First-principles data

[r²SCAN+rVV10] (Y, V)-codoped t-HfO₂ (P42/nmc) with dopants on 6.25% and 6.25% of cation sites, respectively, stress-free, one quasi-random Hf28Y2V2O64 cell (remark: the tetragonal cell is distorted, and is tetragonal only on average): mean Born effective charge of Y = 4.02 e, mean Born effective charge of Hf = 5.29 e, mean Born effective charge of V = 4.96 e, mean Born effective charge of O = -2.59 e
[r²SCAN+rVV10] P42/nmc tetragonal HfO₂, Y on 12.5% of cation sites, compensating O vacancies on 3.12% of O sites, clamped to the polar phase's (111) plane at -2% biaxial strain, in its own lowest orientation, one quasi-random Hf28Y4O62 cell (remark: the tetragonal cell is distorted, and is tetragonal only on average): mean Born effective charge of Y = 3.95 e, mean Born effective charge of Hf = 5.20 e, mean Born effective charge of O = -2.60 e